Simulation summary

[r2SCAN+rVV10 on r2SCAN geometries] F-modified H-Si(110) (originally one H on each top Si, 0.8 F/nm² in place of H), recoil ejection of SiF from the surface, entire SiF fragment knocked perpendicularly away from the surface, initially held by 3 Si–Si bonds with its Si atom 1.31 Å lower than the highest atom, lateral cell area 1.25 nm², 0 K (remark: the same calculation in r2SCAN missed its lab check on differences between elements' cohesive energies): energy to remove a neutral SiF fragment to infinity without any relaxation = 6.81 eV